Calculated properties

crystal; symmetry; functional; result
C17H16N2O; P1; r2SCAN+rVV10 shifted to the HSE06 gap; "refractive index in the long-wavelength limit 1.78; ion-clamped dielectric constant 3.16; n at 589 nm 1.82; Δn(λ → ∞) 0.138; optical anisotropy Δn (589 nm) 0.151; Abbe number V_d 28"
Sc4Pd2Pt; R-3m; DFT-r2SCAN; "scandium 3d occupation number per atom 1.8; mean energy of the filled scandium 3d states measured from the Fermi level -2.29 eV; palladium 4d occupation number per atom 9.3; mean energy of the filled palladium 4d states measured from the Fermi level -3.94 eV; platinum 5d occupation number per atom 9.0; mean energy of the filled platinum 5d states measured from the Fermi level -4.05 eV"
CsS2AtO8; C2/m; DFT-HSE06; "calculated smallest valence-to-conduction band separation at the same k-point 4.13 eV; calculated energy gap including spin-orbit interaction 4.04 eV; calculated smallest direct gap including spin–orbit coupling (SOC) 4.24 eV"
Pt2Ge5; C2/c; DFT-r2SCAN; "bare plasma frequency ω_pl 3.40 eV; root-mean-square Fermi velocity 5.98 ×10⁵ m/s; interconnect figure of merit ρλ 27.9 ×10⁻¹⁶ Ω m²; minimum plasma frequency 2.23 eV; largest principal plasma frequency 4.19 eV; ρλ product along the best axis 19.4 ×10⁻¹⁶ Ω m²"
Ir5Pt; Cmmm; DFT-r2SCAN; N(E_F) 1.03 per eV per atom
Cs3RbTl2Br6; C2/m; r2SCAN+rVV10; "effective mass of electrons at an angle of 6° to the crystallographic a axis 0.55 m_0; m_e*[010] 0.56 m_0; effective electron mass at 6° to the ab-plane normal 0.89 m_0"
Hf2CuZn; Fm-3m; DFT-r2SCAN; "average Bader volume of Hf 16.0 Å³; average Bader volume of Cu 18.4 Å³; average Bader volume of Zn 18.8 Å³"
Sr2ZnBi2; Pbcm; r2SCAN+rVV10; "bulk-to-shear modulus ratio 1.50; longitudinal sound velocity 3.16 km/s; transverse sound velocity 1.88 km/s; mean sound speed 2.08 km/s; characteristic Debye temperature Θ 192 K; κ_L,min 0.37 W/m·K"
C18H13NO4; P-1; r2SCAN+rVV10; electron band mass 8.10 m_0
BaCaLa2Ir; P4/mmm; DFT-r2SCAN; average imaginary part of the interband relative permittivity (800–2500 nm) 27
RuRhGaGe; F-43m; DFT-r2SCAN; "bare plasma frequency ω_pl 3.47 eV; root-mean-square Fermi velocity 4.79 ×10⁵ m/s; interconnect figure of merit ρλ 26.8 ×10⁻¹⁶ Ω m²"
MoPt3; P4/mmm; DFT-r2SCAN; "bare plasma frequency ω_pl 7.08 eV; root-mean-square Fermi velocity 6.23 ×10⁵ m/s; interconnect figure of merit ρλ 6.56 ×10⁻¹⁶ Ω m²; minimum plasma frequency 5.23 eV; largest principal plasma frequency 7.84 eV; ρλ product along the best axis 5.35 ×10⁻¹⁶ Ω m²"